According to hybrid DFT (HSE06), Al on Zr's site next to Ga on Zr's site in monoclinic ZrO2 (space group P21/c) has a total magnetic moment in charge state 0 of 0 μ_B and a total magnetic moment in charge state -2 of 0 μ_B.
According to hybrid DFT (HSE06), an Y-for-Hf substitution next to an Al-for-Hf substitution (Y_{Hf}–Al_{Hf}) in monoclinic hafnia (space group P21/c, No. 14) has a total magnetic moment in charge state -2 of 0 μ_B.
According to hybrid DFT (HSE06), C on Si's site in diamond cubic Si (space group Fd-3m) has a total magnetic moment in charge state 0 of 0 μ_B.
According to hybrid DFT (HSE06), a vacancy of Al next to interstitial H in theta-Al2O3 (space group C2/m) (remark: v_Al–H_i(-4) may not be converged) has a total magnetic moment in charge state -4 of 0 μ_B.